DFT results

PET-OMAD-S (machine-learned potential) gives Sn2CSi (space group R3m) (+1% biaxial strain in the (0001) plane) a strain-induced change in total energy of 1.826 meV per atom and an avg. in-plane stress (+ = tension) of 1.377 GPa.
rigid-ion Morse (force field) predicts that ZnCr2O4 (space group #141) (+0.75% biaxial strain in the (001) plane) (remark: doubtful) has a strain-induced change in total energy of 0.895 meV per atom and an avg. in-plane stress (+ = tension) of 1.819 GPa.
PBEsol predicts that HfSiC2 (space group #186) (+3% uniaxial strain along [11-20], other dimensions held) has a strain-induced change in total energy of 9.743 meV per atom and an applied uniaxial stress (σ > 0 for tension) of 7.918 GPa.
SevenNet-l3i5 (machine-learned potential) predicts that Hf3Al3C5 (space group P63/mmc) (+1% biaxial strain in the (10-10) plane) has a strain-induced change in total energy of 2.860 meV per atom and an avg. in-plane stress (+ = tension) of 3.758 GPa.
PET-OMAD-S (machine-learned potential) predicts that Ge9Si (space group I-4m2) (+2.25% shear strain between [100] and [001]) has a strain-induced change in total energy of 1.892 meV per atom and a stress in shear of 1.176 GPa.
PET-OMAD-S (machine-learned potential) predicts that alpha-MoSi2 (space group #139) (-0.8% uniaxial strain along [110]) has a strain-induced change in total energy of 1.078 meV per atom and an applied uniaxial stress (σ > 0 for tension) of -3.241 GPa.
r2SCAN predicts that LaTaN2O (space group #69) (-2% uniaxial strain along [010]) has a strain-induced change in total energy of 5.642 meV per atom and an applied uniaxial stress (σ > 0 for tension) of -6.754 GPa.
GFN1-xTB (tight binding) predicts that Ga5AlN6 (space group P3m1) (-1.5% biaxial strain in the (0001) plane) has a strain-induced change in total energy of 3.971 meV per atom and an avg. in-plane stress (+ = tension) of -3.380 GPa.
PBEsol predicts that a sheet of ZrSSe (+0.5% biaxial strain in its plane) has a strain-induced change in total energy of 0.338 meV per atom and a mean in-plane 2D stress (positive = tensile) of 0.433 N/m.
SevenNet-0 (machine-learned potential) predicts that YInGa2O6 (space group #146) (+2% biaxial strain in the (10-10) plane) has a strain-induced change in total energy of 6.454 meV per atom and an avg. in-plane stress (+ = tension) of 4.246 GPa.
r2SCAN gives Zn2SnGeO6 (space group C2/m) (-1% uniaxial strain along [001]) a strain-induced change in total energy of 1.060 meV per atom and an applied uniaxial stress (σ > 0 for tension) of -2.647 GPa.
rigid-ion Morse (force field) gives MgCr2O4 (space group #36) (-0.5% uniaxial strain along [001]) a strain-induced change in total energy of 0.241 meV per atom and an applied uniaxial stress (σ > 0 for tension) of -1.630 GPa.
PBEsol gives TiO2 (space group P3121) (+1.2% biaxial strain in the (0001) plane) a strain-induced change in total energy of 1.036 meV per atom and an avg. in-plane stress (+ = tension) of 0.815 GPa.
PW91 predicts that Al3P2As (space group #156) (-0.8% biaxial strain in the (0001) plane) has a strain-induced change in total energy of 1.532 meV per atom and an avg. in-plane stress (+ = tension) of -1.426 GPa.
SevenNet-l3i5 (machine-learned potential) gives TaNbP2 (space group #44) (-1.6% biaxial strain in the (001) plane) a strain-induced change in total energy of 9.531 meV per atom and an avg. in-plane stress (+ = tension) of -5.933 GPa.
SevenNet-0 (machine-learned potential) predicts that Pt2NiCu9 (space group P4/mmm) (-3% biaxial strain in the (110) plane) has a strain-induced change in total energy of 16.77 meV per atom and an avg. in-plane stress (+ = tension) of -7.210 GPa.